{"formula": "H-containing amorphous SiOCN (11 at.% H, simulated as Si40O40N18C10H14)", "case": "reaction Si-N + NH3 → Si-NH2 + H-N of one molecule with one Si-N bond, at one 1.77 Å bond picked as typical, with the attacked Si bonded to 1 O and 3 N, and the leaving N to 3 Si at angles of 119° and 122° to the bond", "xc": "rev-vdW-DF2 on r2SCAN+rVV10 geometries", "remark": "barely checked against measurements; the glass is a bond-switching model; probably about 0.2 eV too low, to judge by coupled cluster on molecules; the highest of 2 saddles", "transition-state energy (relative to the free gas and the empty glass) [eV]": 2.52, "activation barrier (from the molecule's lowest state beside the bond) [eV]": 2.97}
{"formula": "bare W(110)", "case": "reaction [C5HF6O2]* + Mo(CO)6 → [C5HF6O2]Mo(CO)5* + CO at a full inhibitor layer of hexafluoroacetylacetone (enol) (bound by Hhfac → C5HO2F6* + ½ H2; 2.0 per nm²), 1.48 nm² cell", "xc": "rev-vdW-DF2//r2SCAN+rVV10", "remark": "not checked against measurements; the top may be a constrained point on the way into the layer", "transition-state energy (relative to the separated reactants) [eV]": 0.54}